Computed values

The (1 0 0) face of LiFeN (Pmn2_1, orthorhombic) (4.3 Å film) was studied in DFT-PBEsol (remark: doubtful), where its net spin moment equals 0.44 μB per atom.

U4ReOsAl6 (P-3m1, trigonal) was studied in mBEEF, where its net spin moment equals 0.87 μB per atom.

The (0 1 0) face of Ag2CrGaF8 (Cmmm, orthorhombic) (3.8 Å film) was studied in DFT-PBEsol, where its net spin moment equals 0.25 μB per atom.

Within DFT-HSE06, a freestanding sheet of MoVSe2Te2 (Pm, monoclinic) (3 layers) is found to have a net spin moment of 0.17 μB per atom.

Within DFT-PBEsol, a (110) film of FeCoZn (about 10 Å thick, with Rh for the outermost Co) is found to have a net spin moment of 1.19 μB per atom.

HfMoO4 (I4_1/amd, tetragonal) was studied in DFT-HSE06, where its net spin moment equals 0.33 μB per atom.

The (1 0 0) face of LiSr2RuO6 (I4/m, tetragonal) (10.9 Å film) was studied in DFT-r2SCAN, where its net spin moment equals 0.10 μB per atom.

Within r2SCAN+rVV10, Rb2NaMnO4 (P2_1/m, monoclinic) is found to have a net spin moment of 0.25 μB per atom.